We ran PBEsol on r²SCAN+rVV10 geometries on rock-salt MgO with 4 Be for Mg in 16 formula units (one quasi-random cell, (001) film clamped to the lattice of TiN, space group P1, pseudocubic axes a ≤ b) (remark: not checked against measurements) and found that its ⟨Z*_aa⟩ of Be is 1.82 e, its mean beryllium dynamical effective charge along the b axis is 1.85 e, its mean beryllium Born dynamical charge along c is 1.83 e, its ⟨Z*_aa⟩ of Mg is 1.99 e, its mean magnesium dynamical effective charge along the b axis is 1.99 e and its mean magnesium Born dynamical charge along c is 1.97 e.

We ran PBE0-D3(BJ)/SMD//B3LYP-D4 on the Si–H bond-breaking step for Si(OSiH3)3-H + H3PO4 in aqueous solution (Si native oxide cluster model) (microsolvated by 3 extra waters, 1 mol/L etchant, associative route) (remark: this method missed its lab check) and found that its Gibbs energy of activation at 25 °C taken as the largest increase from the reactants or any preceding minimum is 97.8 kJ mol⁻¹ and its per-bond log10 TST rate (rate in s⁻¹) for 1 M etchant at T = 25 °C is -4.3.